Simulation summary

| crystal | space group | system | method | remark | energy of substitution [eV] |
|---|---|---|---|---|---|
| Zn2Si2PAs3 | C2 | Te substituting for P, 1 in 4 | DFT (PBEsol) | - | 1.5 |
| As2O3 | - | Si substituting for As (site 2 of 2) in a sheet, 1 in 8 | DFT (r2SCAN) | - | -1.6 |
| Y9In3N2 | P-3m1 | Fe substituting for In (site 2 of 2), 1 in 6 | PET-OMat-S (machine-learned potential) | - | 2.6 |
| Sc4IrPd3 | P4/mmm | Ag-on-Pd substitution (14-fold site), 1 out of 12 | MACE-MPA-0 (machine-learned potential) | - | 1.3 |
| Ta4NbIr5 | P4/mmm | Ti-on-Ta substitution (site 2 of 2), 1 out of 16 | SG4 | doubtful: it includes the strain energy of another functional's geometry | -0.3 |
| Hf3VS8 | P2/m | Nb-on-Hf substitution (site 1 of 3), 1 out of 6 | r²SCAN+D3(BJ)-ATM | doubtful: it includes the strain energy of another functional's geometry | 2.0 |
| SrIrZn2 | R3m | Ba-on-Sr substitution, 1 out of 8 | PET-OMat-S (machine-learned potential) | - | 0.2 |
| SrWO4 | C2/c | Lu-on-Sr substitution, 1 out of 4 | hybrid DFT (HSE06) | doubtful: it includes the strain energy of another functional's geometry | 0.9 |
| MgZr6Al | P4/mmm | Sn-on-Al substitution, 1 out of 4 | r²SCAN+SOC | - | -0.4 |
| La2PoH4 | R-3m | Bi-on-Po substitution, 1 out of 4 | PET-MAD-S 1.6 (machine-learned potential) | - | 1.4 |
| Zr6CoSn2 | P-62m | Na-on-Zr substitution (13-fold site), 1 out of 18 | DFT (PBEsol) | - | 1.9 |
| ScZrRuFe | F-43m | Ta-on-Zr substitution, 1 out of 8 | PET-OMat-S (machine-learned potential) | - | -0.1 |
| pyrite-type PdSe2 | - | W-on-Pd substitution, 1 out of 8 | DFT (r2SCAN) | - | 0.4 |
| MoNi5 | P-62m | vanadium-on-Mo substitution, 1 out of 6 | r²SCAN+SOC | doubtful: it includes the strain energy of another functional's geometry | -0.6 |
| YbAgSe2 | P2_12_12_1 | Hg-on-Ag substitution, 1 out of 8 | SevenNet-0 (machine-learned potential) | - | -0.6 |
| CuCNS | P6_3mc | O-on-N substitution, 1 out of 8 | MACE-MPA-0 (machine-learned potential) | - | -1.1 |
| RbCN5O2 | P1 | Sr-on-Rb substitution, 1 out of 4 | DFT (PBEsol) | doubtful: it relaxed to a cell whose proportions differ from the given one's by over 8% | -1.8 |
| WMoPt2 | Pm | Re-on-Mo substitution (next to 2 Mo, 8 Pt and 2 W), 1 out of 8 | PET-OMat-S (machine-learned potential) | - | 0.3 |
| PdNiGe | P4/nmm | Sb-on-Pd substitution, 1 out of 8 | MS-B86bl | doubtful: it includes the strain energy of another functional's geometry | 3.2 |
| Bi3Te2S | P-3m1 | Nb substituting for Bi (next to 3 S), 1 in 18 | rVV10 | - | 0.0 |
| rock-salt CaO | - | In-on-Ca substitution, 1 out of 27 | DFT (r2SCAN) | - | 4.9 |
| HfZrAs2S2 | C2 | Ge substituting for As, 1 in 10 | MACE-MPA-0 (machine-learned potential) | - | 0.7 |
| Ta2Ge | Pnma | Si-on-Ge substitution, 1 out of 8 | hybrid DFT (HSE06) | - | -0.6 |
| wurtzite InN | - | Ag-on-In substitution, 1 out of 18 | DFT (PBEsol) | - | 4.2 |
| La2Zr2GeO9 | C2/m | S substituting for O (site 7 of 7), 1 in 18 | DFT (PBEsol) | - | 3.1 |
| LaAlTe2 | Pm | Bi-on-Te substitution (next to 1 Al), 1 out of 12 | SG4 | - | 1.7 |
| Mg2ScNbO6 | R3 | P-on-O substitution (site 1 of 2), 1 out of 24 | DFT (PBEsol) | - | 7.8 |
| LaAlGe | P6_3/mmc | Si-on-Al substitution, 1 out of 12 | DFT (PBEsol) | - | 0.2 |
| FeNiGa2 | P4/mmm | Si substituting for Ga, 1 in 16 | DFT (PBEsol) | - | -0.4 |
| ScCo3B2 | P6/mmm | Hf-on-Sc substitution, 1 out of 6 | PET-MAD-S 1.6 (machine-learned potential) | - | -0.2 |
| Cd2In3AlO8 | R-3m | Sn-on-In substitution, 1 out of 6 | PET-OMat-S (machine-learned potential) | - | 0.3 |
| ScTiCu4GaAl | P4/mmm | Pb-on-Al substitution, 1 out of 4 | DFT-LDA | doubtful: it includes the strain energy of another functional's geometry | 1.7 |